{"compound": "CuAg4", "space_group": "#129", "method": "DFT-PBEsol", "unit-cell edge length a [Å]": 2.859, "c lattice constant [Å]": 19.13, "D_calc [g/cm^3]": 10.51, "average distance from each atom to its closest neighbor [Å]": 2.739, "shortest interatomic distance [Å]": 2.659}
{"compound": "ditantalum silicide", "space_group": "#140", "system": "Be dopant on a Si site (BeSi), Be doping level: 12.5%", "method": "DFT-r2SCAN", "unit-cell edge length a [Å]": 6.155, "c lattice constant [Å]": 5.022, "average distance from the dopant site to its 10 nearest neighbors [Å]": 2.562, "relative change in volume per atom [%]": -0.968}
{"compound": "Sn6Rh6SbS5", "space_group": "#1", "system": "small pair separation", "method": "DFT-r2SCAN", "unit-cell edge length a [Å]": 8.909, "lattice constant b [Å]": 8.904, "c lattice constant [Å]": 9.460, "shortest Sb···Sb pair distance d_min [Å]": 3.478}
{"compound": "Au3Co2Ti3", "space_group": "#189", "system": "Cd dopant on an Au site (CdAu), on 1 of 9 sublattice sites", "method": "DFT-r2SCAN", "unit-cell edge length a [Å]": 6.862, "c lattice constant [Å]": 2.941, "average distance from the dopant site to its 12 nearest neighbors [Å]": 2.865, "relative change in volume per atom [%]": 0.740}
{"compound": "Cu2Ca3", "space_group": "#127", "system": "Y dopant on a Ca site (YCa) (6-fold site), on 1 of 18 sublattice sites", "method": "DFT-r2SCAN", "unit-cell edge length a [Å]": 7.760, "c lattice constant [Å]": 4.314, "average distance from the dopant site to its 6 nearest neighbors [Å]": 3.034, "relative change in volume per atom [%]": -0.704}
{"compound": "AlCd2LiSe4", "space_group": "#82", "system": "Sn dopant on an Al site (SnAl), on 1 of 5 sublattice sites", "method": "DFT-r2SCAN", "unit-cell edge length a [Å]": 5.929, "c lattice constant [Å]": 11.95, "average distance from the dopant site to its 4 nearest neighbors [Å]": 2.698, "relative change in volume per atom [%]": 2.158}
{"compound": "Zn2CdMg2O5", "space_group": "#44", "method": "DFT-HSE06", "unit-cell edge length a [Å]": 3.297, "lattice constant b [Å]": 3.301, "c lattice constant [Å]": 23.27}
{"compound": "MgBaAsH", "space_group": "#156", "system": "S dopant on an As site (SAs), on 1 of 9 sublattice sites", "method": "DFT-r2SCAN", "unit-cell edge length a [Å]": 4.475, "c lattice constant [Å]": 5.218, "average distance from the dopant site to its 3 nearest neighbors [Å]": 2.570, "relative change in volume per atom [%]": 0.539}